Calculated properties

(0001) face of beta-Si3N4 carrying 6.0 NH2 sites and 6.0 NH sites per nm², loss peak (mostly the N-H stretch of hydrogen-bonded NH2 bonded to Si; the higher in wavenumber of 2 such) in the infrared difference spectrum (after less before, reacting groups only, field normal to the surface, 20 cm-1 line width) of the step N-H* + N-Hf(NH2)3* → (N)2Hf(NH2)2* + NH3 (earlier: HfCl4 binds at N-H and loses Cl as HCl, then NH3 replaces the grafted group's Cl with NH2, releasing HCl (three times)), A_cell = 1.5 nm² by r2SCAN+rVV10 (remark: such values missed their lab check in r2SCAN+rVV10; the product may have lower forms) -> wave number (harmonic) 3338 cm^-1
zinc-blende ZnS(110), with one H2S for each top Zn, a third of them split into SH and H, band of the bend of SH bonded to Hf and Zn (the 3rd highest in wavenumber of 4 such; one mode per cell) at the reacting site after the step S-H* + HfCl4 → S-HfCl3* + HCl, 1.2 nm² cell by GGA-PBEsol (remark: the product may have lower forms) -> wave number (harmonic) 441 cm^-1
GaAs(110), with one OH on each top Ga and one H on each top As, gain peak (mostly the O-H stretch of weakly hydrogen-bonded OH bonded to Ga) in the infrared difference spectrum (after less before, reacting groups only, field normal to the surface, 20 cm-1 line width) of the step O-H* + SiMe3(NMe2) → O-SiMe3* + HNMe2, 1.4 nm² cell by r2SCAN+rVV10 (remark: the product may have lower forms) -> wave number (harmonic) 3769 cm^-1
HfZrO4 (Pc), C on O's site next to N on O's site, polar orthorhombic phase, Hf and Zr in alternate (001) planes, charge +3, at a 4-fold site of O and a 3-fold site of O, C1 symmetry, local vibrational mode: the 2nd highest of 3, mainly a stretch of O-C by RPBE at r2SCAN's lattice (remark: its lab check passed, but had no case like this; the structure may be metastable in r2SCAN) -> wave number within the harmonic approximation 1023 cm^-1